GGA-PBEsol run on Cs2TiBr4I2 (Immm) (remark: without LO-TO splitting) finished: highest zone-center phonon = 254 cm-1
BEEF-vdW run on Fe2Ni5Pd5 (Pmmm), Pmmm order with 67% unlike pairs finished: magnetic moment = 0.92 μB/atom
r²SCAN run on LaNi4Co (Cmmm) finished: density of states within about 0.2 eV of the Fermi level = 0.713 states/eV per atom, spin polarisation near the Fermi level = -56.43 %, largest spin moment on one atom = 1.778 μB
GGA-PBEsol run on ordered MnSi0.5Ge0.5 (P21), (001) biaxial strain, ε_∥ = +1.6%, ε_⊥ = 0 finished: calculated band gap = 0.00 eV